First-principles data

transition state for conversion of Ga(CH3)F2 and HF into GaF3 and CH4 by homogeneous vapor-phase protonolysis, on the singlet potential energy surface by ωB97X-D3(BJ) => imaginary-mode wavenumber (magnitude) 1158 cm^-1, bond length d_Ga–H of the additional bond between the two reacting species 1.84 Å, MBO(Ga–H) for the additional bond between reactants 1 and 2 0.12, overall charge on the first reactant's atoms by Hirshfeld (stockholder) partitioning 0.07 e
transition state of the gas-phase protolysis Ti(CH3)2Cp2 + HCl → Ti(CH3)2CpCl + CpH, on the singlet potential energy surface by ωB97X-D3(BJ) => imaginary-mode wavenumber (magnitude) 192 cm^-1, overall charge on the first reactant's atoms by Hirshfeld (stockholder) partitioning 0.38 e
gas-phase protonolysis TS for HfI4 + (CH3)2NNH2 → Hf(CH3N(CH3)NH)I3 + HI, singlet channel, step 2 out of 2 by ωB97X-D3(BJ) => imaginary-mode wavenumber (magnitude) 552 cm^-1, overall charge on the first reactant's atoms by Hirshfeld (stockholder) partitioning -0.27 e
transition state for conversion of TaBr4I and HI into TaBr3I2 and HBr by homogeneous vapor-phase protonolysis, on the singlet potential energy surface by ωB97X-D3(BJ) => imaginary-mode wavenumber (magnitude) 512 cm^-1, overall charge on the first reactant's atoms by Hirshfeld (stockholder) partitioning -0.04 e
the transition state of the gas-phase oxidative addition Pt(CH3)2(cod) + CH3CH2I → Pt(C2H5)(CH3)2(cod)I, singlet path; cod: 1,5-cyclooctadiene by ωB97X-D3(BJ) => imaginary-mode wavenumber (magnitude) 297 cm^-1, overall charge on the first reactant's atoms by Hirshfeld (stockholder) partitioning -0.05 e
the transition state of the gas-phase ligand exchange Cu(dmap)2 + Al(CH3)2Cl → Cu(dmap)Cl + Al(dmap)(CH3)2, doublet path; dmap: 1-dimethylamino-2-propoxide by ωB97X-D3(BJ) => imaginary-mode wavenumber (magnitude) 108 cm^-1, bond length d_Cu–C of the additional bond between the two reacting species 2.39 Å, MBO(Cu–C) for the additional bond between reactants 1 and 2 0.33, overall charge on the first reactant's atoms by Hirshfeld (stockholder) partitioning 0.32 e, integrated spin density on the atoms of reactant 1 0.95
transition state for conversion of Nb(CH3)3Cl2 and HI into Nb(CH3)3ClI and HCl by homogeneous vapor-phase protonolysis, on the singlet potential energy surface by ωB97X-D3(BJ) => imaginary-mode wavenumber (magnitude) 345 cm^-1, overall charge on the first reactant's atoms by Hirshfeld (stockholder) partitioning 0.02 e
transition state for conversion of SiBr2F2 and HF into SiBrF3 and HBr by homogeneous vapor-phase protonolysis, on the singlet potential energy surface by ωB97X-D3(BJ) => imaginary-mode wavenumber (magnitude) 300 cm^-1, overall charge on the first reactant's atoms by Hirshfeld (stockholder) partitioning -0.11 e
the transition state of the gas-phase abstraction Si(CH3)4 + H → Si(CH2)(CH3)3 + H2, doublet path by ωB97X-D3(BJ) => imaginary-mode wavenumber (magnitude) 1423 cm^-1, overall charge on the first reactant's atoms by Hirshfeld (stockholder) partitioning 0.03 e, integrated spin density on the atoms of reactant 1 0.60
transition state for conversion of MoO2(NH2)Br and NH3 into MoO2(NH2)2 and HBr by homogeneous vapor-phase protonolysis, on the singlet potential energy surface by ωB97X-D3(BJ) => imaginary-mode wavenumber (magnitude) 486 cm^-1, overall charge on the first reactant's atoms by Hirshfeld (stockholder) partitioning -0.09 e
IrCl(CO)3 + SiH2I2 → IrI(CO)3 + SiH2ClI ligand-exchange transition state in the gas phase, on the singlet potential energy surface by ωB97X-D3(BJ) => imaginary-mode wavenumber (magnitude) 100 cm^-1, overall charge on the first reactant's atoms by Hirshfeld (stockholder) partitioning 0.04 e
transition state of the gas-phase abstraction Cu(P(CH3)3)(acac) + OH → Cu(CH3C(O)CHC(CH2)O)(P(CH3)3) + H2O, doublet path; acac: acetylacetonate by ωB97X-D3(BJ) => imaginary-mode wavenumber (magnitude) 1329 cm^-1, bond length d_C–O of the additional bond between the two reacting species 2.48 Å, MBO(C–O) for the additional bond between reactants 1 and 2 0.13, overall charge on the first reactant's atoms by Hirshfeld (stockholder) partitioning 0.14 e, integrated spin density on the atoms of reactant 1 0.40
transition state of the gas-phase ligand exchange MoH2Cp2 + TiCl4 → MoHCp2Cl + TiHCl3, on the singlet potential energy surface by ωB97X-D3(BJ) => imaginary-mode wavenumber (magnitude) 269 cm^-1, bond length d_Mo–Ti of the additional bond between the two reacting species 3.54 Å, MBO(Mo–Ti) for the additional bond between reactants 1 and 2 0.21, overall charge on the first reactant's atoms by Hirshfeld (stockholder) partitioning 0.55 e
first transition state for Mo-O bond cleavage by Cl⁻ in the MoO3 cluster model MoO2(OH)-OMoO2OH in water, 3 further explicit waters, etchant at 1 mol/L, a path on which the metal first binds the new group; at this point: Mo-Cl forms by B3LYP-D4/C-PCM => abs(ν_imag) 60 cm^-1
the transition state of the gas-phase protolysis MoO(OH)2Cl2 + H2O → MoO(OH)3Cl + HCl, singlet path by ωB97X-D3(BJ) => imaginary-mode wavenumber (magnitude) 467 cm^-1, overall charge on the first reactant's atoms by Hirshfeld (stockholder) partitioning 0.03 e
transition state for conversion of Mo(CH3O)2F4 and CH3OH into Mo(CH3O)3F3 and HF by homogeneous vapor-phase protonolysis, on the singlet potential energy surface by ωB97X-D3(BJ) => imaginary-mode wavenumber (magnitude) 329 cm^-1, overall charge on the first reactant's atoms by Hirshfeld (stockholder) partitioning -0.01 e
transition state of the gas-phase oxidative addition Ru(Me-amd)2(CO) + Si2H6 → Ru(Me-amd)2(SiH3)2(CO), singlet path; Me-amd: N,N'-dimethylacetamidinate by ωB97X-D3(BJ) => imaginary-mode wavenumber (magnitude) 174 cm^-1, overall charge on the first reactant's atoms by Hirshfeld (stockholder) partitioning 0.05 e
the transition state of the gas-phase ligand exchange ZrH2F2 + SiH4 → ZrH3F + SiH3F, singlet path by ωB97X-D3(BJ) => imaginary-mode wavenumber (magnitude) 231 cm^-1, bond length d_Zr–Si of the additional bond between the two reacting species 2.77 Å, MBO(Zr–Si) for the additional bond between reactants 1 and 2 0.31, bond length d_Zr–H of the additional bond between the two reacting species 2.39 Å, MBO(Zr–H) for the additional bond between reactants 1 and 2 0.14, overall charge on the first reactant's atoms by Hirshfeld (stockholder) partitioning -0.06 e
NbF5 + SiCl(CH3)3 → NbClF4 + SiF(CH3)3 ligand-exchange transition state in the gas phase, on the singlet potential energy surface by ωB97X-D3(BJ) => imaginary-mode wavenumber (magnitude) 201 cm^-1, overall charge on the first reactant's atoms by Hirshfeld (stockholder) partitioning -0.11 e
the first transition state in the aqueous cleavage of the Ti-O bond of Ti(OH)2F-OTi(OH)3 (a cluster model of TiO2) by H3PO4, 3 further explicit waters, etchant at 1 mol/L, a path on which the metal first binds the new group; at this point: Ti-O forms by B3LYP-D4/C-PCM => abs(ν_imag) 71 cm^-1
first transition state in the aqueous cleavage of the Ga-O bond of [Ga(OH)3-OSi(OH)3]⁻ (a cluster model of a silicate of Ga) by H2O2 (keeping its O-O bond), 3 further explicit waters, etchant at 1 mol/L, a path on which the metal first binds the new group; at this point: Ga-O forms and H transfer by B3LYP-D4/C-PCM => abs(ν_imag) 400 cm^-1, forming Ga–O bond distance 2.226 Å
transition state for conversion of Ti(OH)2Cl2 and H2O into Ti(OH)3Cl and HCl by homogeneous vapor-phase protonolysis, on the singlet potential energy surface by ωB97X-D3(BJ) => imaginary-mode wavenumber (magnitude) 691 cm^-1, overall charge on the first reactant's atoms by Hirshfeld (stockholder) partitioning -0.07 e
transition state of the gas-phase abstraction Ir(cod)Cp + OH → Ir(cyclo[CH2CH2CHCHCH2CHCHCH])Cp + H2O, doublet path; cod: 1,5-cyclooctadiene by ωB97X-D3(BJ) => imaginary-mode wavenumber (magnitude) 649 cm^-1, overall charge on the first reactant's atoms by Hirshfeld (stockholder) partitioning 0.13 e, integrated spin density on the atoms of reactant 1 0.31
transition state of the gas-phase ligand exchange Mo(N(CH3)2)4 + Al(CH3)3 → Mo(N(CH3)2)3(CH3) + Al(N(CH3)2)(CH3)2, on the singlet potential energy surface by ωB97X-D3(BJ) => imaginary-mode wavenumber (magnitude) 58 cm^-1, overall charge on the first reactant's atoms by Hirshfeld (stockholder) partitioning 0.06 e
gas-phase protonolysis TS for Al(CH3)3 + (CH3)2NNH2 → Al(CH3N(CH3)NH)(CH3)2 + CH4, on the singlet potential energy surface by ωB97X-D3(BJ) => imaginary-mode wavenumber (magnitude) 1477 cm^-1, bond length d_Al–H of the additional bond between the two reacting species 1.79 Å, MBO(Al–H) for the additional bond between reactants 1 and 2 0.17, overall charge on the first reactant's atoms by Hirshfeld (stockholder) partitioning -0.04 e
the transition state of the gas-phase protolysis Pt(MeCp)(CH3)3 + PH3 → Pt(MeCp)(CH3)2(PH2) + CH4, singlet path by ωB97X-D3(BJ) => imaginary-mode wavenumber (magnitude) 1021 cm^-1, bond length d_Pt–H of the additional bond between the two reacting species 1.67 Å, MBO(Pt–H) for the additional bond between reactants 1 and 2 0.30, overall charge on the first reactant's atoms by Hirshfeld (stockholder) partitioning 0.07 e
transition state for conversion of Pt(CH3)2(CO)2 and HI into Pt(CH3)I(CO)2 and CH4 by homogeneous vapor-phase protonolysis, on the singlet potential energy surface by ωB97X-D3(BJ) => imaginary-mode wavenumber (magnitude) 1123 cm^-1, bond length d_Pt–H of the additional bond between the two reacting species 1.87 Å, MBO(Pt–H) for the additional bond between reactants 1 and 2 0.19, overall charge on the first reactant's atoms by Hirshfeld (stockholder) partitioning 0.30 e
TiHCl3 + SiH4 → TiH2Cl2 + SiH3Cl ligand-exchange transition state in the gas phase, on the singlet potential energy surface by ωB97X-D3(BJ) => imaginary-mode wavenumber (magnitude) 243 cm^-1, bond length d_Ti–Si of the additional bond between the two reacting species 2.60 Å, MBO(Ti–Si) for the additional bond between reactants 1 and 2 0.43, bond length d_Ti–H of the additional bond between the two reacting species 2.11 Å, MBO(Ti–H) for the additional bond between reactants 1 and 2 0.20, overall charge on the first reactant's atoms by Hirshfeld (stockholder) partitioning -0.10 e
TS for the abstraction SiH(CH3)3 + CF3 → SiH(CH2)(CH3)2 + CHF3 in the gas phase, on the doublet surface by ωB97X-D3(BJ) => imaginary-mode wavenumber (magnitude) 1792 cm^-1, overall charge on the first reactant's atoms by Hirshfeld (stockholder) partitioning 0.05 e, integrated spin density on the atoms of reactant 1 0.51
the transition state of the gas-phase insertion SiH(CH3)3 + SiHCl → CH3SiH(CH3)SiHClCH3, singlet path by ωB97X-D3(BJ) => imaginary-mode wavenumber (magnitude) 369 cm^-1, overall charge on the first reactant's atoms by Hirshfeld (stockholder) partitioning 0.10 e
transition state of the gas-phase silylation W((CH3)3CN)2(N(CH3)2)2 + Si2H6 → W((CH3)3CN)2(N(CH3)2)(SiH3) + SiH3N(CH3)2, on the singlet potential energy surface by ωB97X-D3(BJ) => imaginary-mode wavenumber (magnitude) 103 cm^-1, bond length d_W–Si of the additional bond between the two reacting species 2.94 Å, MBO(W–Si) for the additional bond between reactants 1 and 2 0.20, overall charge on the first reactant's atoms by Hirshfeld (stockholder) partitioning 0.19 e
transition state of the gas-phase protolysis YCp3 + HCl → YCp2Cl + CpH, on the singlet potential energy surface by ωB97X-D3(BJ) => imaginary-mode wavenumber (magnitude) 852 cm^-1, overall charge on the first reactant's atoms by Hirshfeld (stockholder) partitioning 0.03 e